Simulation summary

| Compound | Symmetry | Case | Theory | Result |
|---|---|---|---|---|
| NiPt$_4$Sb$_3$Sr$_2$ | No. 115 | 121Sb Mössbauer spectroscopy | r2SCAN | average isomer shift relative to InSb 1.78 mm/s |
| Hf3Ru2Ag | P4/mmm | - | r2SCAN | Hf–Ru nearest-neighbor distance 2.78 Å; Hf–Ag nearest-neighbor distance 2.97 Å |